Calculated properties

| Compound | Space group | Theory | Result |
|---|---|---|---|
| Ba2Pd3Ga5 | Ibam, no. 72 | r2SCAN | field gradient Vzz (Ba) 2.40 ×10²¹ V/m²; field gradient's asymmetry (Ba) 0.39; quadrupole coupling size (Ba) 13.7 MHz; highest NQR line (Ba) 7.02 MHz |
| Mg14ZnVO16 | Pmmm, no. 47 | r2SCAN+U | field gradient Vzz (Zn) -0.98 ×10²¹ V/m²; field gradient's asymmetry (Zn) 0.92; quadrupole coupling size (Zn) 2.89 MHz; highest NQR line (Zn) 0.774 MHz; field gradient Vzz (V) -0.89 ×10²¹ V/m²; field gradient's asymmetry (V) 0.32 |
| Cs2NiP2 | Cmcm, no. 63 | r2SCAN+rVV10 | field gradient Vzz (Ni) -3.10 ×10²¹ V/m²; field gradient's asymmetry (Ni) 0.07; quadrupole coupling size (Ni) 12.1 MHz; highest NQR line (Ni) 6.07 MHz; field gradient Vzz (P) 6.08 ×10²¹ V/m²; field gradient's asymmetry (P) 0.17 |
| BaMgCdF6 | Imma, no. 74 | r2SCAN | field gradient Vzz (Ba) -15.7 ×10²¹ V/m²; field gradient's asymmetry (Ba) 0.10; quadrupole coupling size (Ba) 89.5 MHz; highest NQR line (Ba) 44.8 MHz; field gradient Vzz (Mg) 1.20 ×10²¹ V/m²; field gradient's asymmetry (Mg) 0.38 |